Compound & Space group & System & Theory & Remark & Result \\
\hline
PbSnSe$_{2}$ & R-3m & (11-20) face, 8.5 Å film & LDA & - & electron affinity (EA) 3.9 eV \\
Nb$_{5}$Te$_{4}$ & I4/m & Zn substituting for Nb (12-fold site), 1 in 25 & vdW-DF2 & - & electronic DOS in a window of about ±0.4 eV centered on the Fermi energy 0.496 states/eV per atom \\
Sc2Ir6B & Fm-3m & - & PBEsol & doubtful & electronic DOS in a window of about ±0.4 eV centered on the Fermi energy 0.447 states/eV per atom \\
NaC & Immm & (010) face, 8.1 Å film & r²SCAN+D3(BJ) & - & valence band maximum below the vacuum level 5.4 eV \\
Y$_{4}$SiSeS$_{2}$ & P2/m & neutral S monovacancy (site 1 of 2), 32-atom cell & r²SCAN-L & - & electronic DOS in a window of about ±0.4 eV centered on the Fermi energy 0.364 states/eV per atom \\
Pd$_{6}$Ag$_{2}$Ge & P-62m & neutral Ge-on-Ag antisite, 27-atom cell, from the pure elements & PBEsol & - & formation energy -1.5 eV \\
FeSeO4 & Pmn21 & - & r²SCAN+rVV10 & not the ground state & largest single-site spin moment (m$_{max}$) 3.543 Bohr magnetons \\
RhIn2 & Fm-3m & (311) surface, 11.4 Å film & PBEsol & - & work function Φ 4.2 eV \\
Zn$_{3}$SSe$_{2}$ & P3m1 & neutral H at an interstitial site, 36-atom cell, from the pure elements & BLYP & doubtful: it includes the strain energy of another functional's geometry & formation energy 2.6 eV \\
ScInAl & P-6m2 & (11-20) face, 7.0 Å film & HSE06 & doubtful: it includes the strain energy of another functional's geometry & surface energy 1.0 J m-2 \\
Ca$_{2}$TeCl$_{2}$ & P-3m1 & - & PET-MAD-S 1.6 (machine-learned potential) & - & cell volume per atom 28 Å³/atom \\
SiSn & P4$_{3}$22 & (001) face, 4.5 Å film, hydrogen-capped & r2SCAN & - & theoretical lowest direct band-gap energy E$_{dir}$ 2.781 eV \\
IrPt$_{8}$ & I4/mmm & (100) face, 8.3 Å film & v2-sregTM & - & electronic DOS in a window of about ±0.2 eV centered on the Fermi energy 1.907 states/eV per atom \\
SrPt$_{3}$Si$_{2}$ & P6/mmm & - & r2SCAN & - & E$_{form}$ -0.9 eV atom⁻¹ \\
Au2InSn & - & (100) film, about 8 Å thick ({11-20} on the underlying hexagonal axes), with Bi for the outermost In & HSE06 & - & theoretical band gap E$_{g}$ 0.0 eV \\
MgZnS$_{2}$ & I-42d & (110) face, 9.8 Å film & PBEsol+D3(BJ) & - & theoretical lowest direct band-gap energy E$_{dir}$ 2.811 eV \\
PtTa2S4Se2 & C2/m & sheet, 1 layer & rVV10 & - & theoretical band gap E$_{g}$ 0.0 eV \\
Zr$_{3}$AlN & Cmcm & Ti substituting for Zr (14-fold site), 1 in 18 & r2SCAN & - & electronic DOS in a window of about ±0.4 eV centered on the Fermi energy 0.566 states/eV per atom \\
Sc$_{3}$BiS$_{6}$ & P2$_{1}$/m & (010) face, 3.8 Å film & PBEsol & - & valence band maximum below the vacuum level 6.2 eV \\
V$_{5}$Ru$_{6}$Si & Cmmm & neutral vanadium monovacancy (next to 8 Ru), 36-atom cell & PBEsol & - & electronic DOS in a window of about ±0.4 eV centered on the Fermi energy 0.930 states/eV per atom \\
AuAg$_{4}$Al & Cmmm & - & PBEsol & - & lowest ω$_{opt}$(Γ) (< 0 if imaginary) 73.43 1/cm \\
ScAsS & P4/nmm & (100) face, 5.5 Å film & LDA & doubtful: it includes the strain energy of another functional's geometry & surface energy 1.4 J m-2 \\
Zn5S3Se2 & C2 & - & Stillinger-Weber (force field) & - & cell volume per atom 21 Å³/atom \\
Hf$_{2}$ZrVMn$_{2}$Si$_{4}$ & Cm & - & r2SCAN & - & bulk elastic modulus 170 GPa \\